strontium dialuminate (space group Pmn2₁)
functional: DFT-r2SCAN
remark: signs depend on the cell's orientation
33 component of the linear electro-optic tensor r: 4.18 pm/V
23 component of the linear electro-optic tensor r: -1.72 pm/V
51 component of the linear electro-optic tensor r: 0.77 pm/V
42 component of the linear electro-optic tensor r: -0.56 pm/V
13 component of the linear electro-optic tensor r: 0.36 pm/V

CuAlGeTe₄ (space group I4̄)
functional: r2SCAN and r2SCAN+rVV10
remark: signs depend on the cell's orientation
63 component of the linear electro-optic tensor r: 7.83 pm/V
41 component of the linear electro-optic tensor r: 7.80 pm/V
51 component of the linear electro-optic tensor r: 3.61 pm/V
13 component of the linear electro-optic tensor r: 2.32 pm/V

CdBeSe2 (space group Pna21)
functional: DFT-r2SCAN
remark: signs depend on the cell's orientation
33 component of the linear electro-optic tensor r: 2.21 pm/V
23 component of the linear electro-optic tensor r: -1.41 pm/V
42 component of the linear electro-optic tensor r: -1.11 pm/V
51 component of the linear electro-optic tensor r: -0.84 pm/V
13 component of the linear electro-optic tensor r: -0.58 pm/V

Ge₂OF₄ (space group Cc)
functional: r2SCAN and r2SCAN+rVV10
remark: signs depend on the cell's orientation
33 component of the linear electro-optic tensor r: 5.51 pm/V
11 component of the linear electro-optic tensor r: 4.91 pm/V
62 component of the linear electro-optic tensor r: 3.36 pm/V
53 component of the linear electro-optic tensor r: 2.83 pm/V
13 component of the linear electro-optic tensor r: -2.83 pm/V
42 component of the linear electro-optic tensor r: 2.55 pm/V